Simulation summary

According to HSE06 hybrid DFT, an O vacancy with added H near the interface of orthorhombic Hf0.5Zr0.5O2(100) on amorphous SiO2 (0.7 Å into the orthorhombic Hf0.5Zr0.5O2 from interface 1) (remark: one site in one model; the passivant doesn't stay bonded at the defect; includes a wider rearrangement of the stack; its depth differs with its charge; this method missed its lab check) has a thermodynamic transition level (+3/+1) with respect to the valence band maximum of orthorhombic Hf₀.₅Zr₀.₅O₂ of 3.49 eV.